formula & space group & system & observed & method & remark & result \\
\hline
(110) NaCl surface & - & t_film = 16.1 Å & NaCl (rock salt, Fm-3m): electron affinity = 0.5 eV (single crystal, from lowering of Na work function at Na colloids in NaCl, photoconductivity versus photoemission threshold) & DFT (PBE) & - & conduction band minimum below the vacuum level 1.95 eV \\
(100) ZnSiO3 surface & C2/m, no. 12 & t_film = 5.9 Å & - & HSE06@PBE & - & valence band maximum below the vacuum level 8.22 eV \\
TiHfCN & R3m, no. 160 & neutral Va_Hf, 28-site supercell, all Δμ = 0 relative to the elemental phases & - & DFT (PBE) & - & formation energy 5.20 eV \\
MnSb2Se4 & C2/m, no. 12 & Ti_Sb (5-fold site), x_Ti = 25% & - & rev-vdW-DF2 & doubtful: the moment doesn't fit the electron count, so bands are partly filled on this k-mesh & theoretical HOMO-LUMO gap 0.000 eV \\
RuVO4 & P21/c & (010) surface, 9.5 Å film & - & DFT (PBEsol) & - & surface energy γ 0.98 J/m^2 \\
(010) Cu2Al5 surface & P-1, no. 2 & t_film = 5.7 Å & - & PBE+D3(BJ) & - & electronic DOS in a window of about ±0.2 eV centered on the Fermi energy 0.421 states/eV per atom \\
CuPt & P4/mmm, no. 123 & - & - & PET-OMat-S (machine-learned potential) & - & volume 13.8 Å³/atom \\
InGaN2 & R3m & Se substituting for N (next to 1 Ga and 3 In), 1 in 14 & - & DFT (PBE) & - & substitutional energy 1.54 eV \\
geversite (PtSb2) & - & neutral Va_Pt, supercell of 24 atoms, under antimony-rich conditions & - & r2SCAN meta-GGA & - & formation energy 2.12 eV \\
Mo2S3Te & Cm, no. 8 & free-standing 2D crystal, 2 layers thick & - & PET-OMat-S+D3(BJ) (machine-learned potential) & - & cleavage energy 0.55 J/m^2 \\
Ta5NbN6 & Pm, no. 6 & neutral Nb_Ta (site 5 of 5), 24-site supercell, all Δμ = 0 relative to the elemental phases & - & r²SCAN+rVV10 & - & formation energy 0.03 eV \\
Mg4InSb & R-3m, no. 166 & neutral Sb_In, 24-site supercell, all Δμ = 0 relative to the elemental phases & - & DFT (PBEsol) & - & formation energy -0.32 eV \\
W2Ag & Fmmm, no. 69 & - & - & EAM (force field) & without LO-TO splitting & maximum zone-center phonon frequency (no LO-TO splitting) 200 cm-1 \\
Ba2AlTaO6 & P4/mmm, no. 123 & Ge_Al, sublattice concentration 1/4 & - & DFT (PBEsol) & - & unit-cell parameter a 4.020 angstrom; c lattice constant 7.933 angstrom; average nearest-neighbor distance at the 6-coordinate dopant site 1.963 angstrom; volumetric strain based on volume per atom -0.084 % \\
GaBAl6N8 & Pm & - & - & DFT (PBEsol) & - & ε_∞ (isotropic average) 4.829; n_avg (long-wavelength limit, mean over directions) 2.197 \\
PrSbTe & P4/nmm, no. 129 & - & - & DFT (PBE) & - & electronic DOS in a window of about ±0.2 eV centered on the Fermi energy 1.620 states/eV per atom; DOS spin polarization near E_F 87.07 %; maximum atom-resolved spin moment 1.928 Bohr magnetons \\
GaScO3 & P3m1 & sheet, 4 layers & - & PBE+D3(BJ) & - & cleavage energy 1.08 J/m^2 \\
Ge2N2O & Cmc21, no. 36 & - & - & DFT (PBE) & - & theoretical E_g 2.58 eV \\
NbP & P-6m2, no. 187 & +1.5% biaxial strain in the (0001) plane & - & DFT (PBEsol) & - & electronic DOS in a window of about ±0.4 eV centered on the Fermi energy 0.334 states/eV per atom \\
SnO2 & P6422, no. 181 & - & SnO2 (rutile, P42/mnm): density = 6.994 g/cm³ & r2SCAN meta-GGA & - & mass per unit volume 3.650 g/cc; ⟨d_NN⟩ 1.928 angstrom; unit-cell parameter a 5.999 angstrom; c lattice constant 6.599 angstrom; average distance from Sn to its 4 nearest neighbors 1.928 angstrom \\
C40 VSi2 & P6222 & (0001) surface, 6.3 Å film & bulk VSi2 (P6222): band gap = 0 eV (a metal, no gap) & RPBE & - & theoretical E_g 0.00 eV \\
Ti3N2 & R-3c & (0001) surface, 4.8 Å film & - & r2SCAN meta-GGA & - & surface energy γ 2.99 J/m^2 \\
LaY & P3m1 & - & - & DFT (PBE) & - & formation energy from the elements 0.01 eV atom⁻¹ \\
Si5GeN8 & Cc, no. 9 & Al_Si (site 2 of 5), sublattice concentration 1/10 & - & DFT (PBEsol) & doubtful: the cell isn't fully relaxed & total spin magnetic moment of the cell 0.499 Bohr magnetons; maximum atom-resolved spin moment 0.127 Bohr magnetons \\